Simulation summary

HISS run on monoclinic Pd₄AuSn(110) surface (C2/m), 14.2 Å thin film (remark: doubtful: it includes the strain energy of another functional's geometry) finished: surface energy σ = 1.42 J/m2
HSEsol run on TiVAl2 (P4/mmm), (110) surface, 9.6 Å film (remark: doubtful: it includes the strain energy of another functional's geometry) finished: surface energy σ = 2.02 J/m2
MACE-MPA-0 (machine-learned potential) run on K2Li3Br5 (C2/m), (010) surface, 4.2 Å film finished: surface energy σ = 0.15 J/m2
LDA run on trigonal Mg₆Rh₂Pd(0001) surface (P3̄m1), 16.9 Å thin film (remark: doubtful: it includes the strain energy of another functional's geometry) finished: surface energy σ = 1.16 J/m2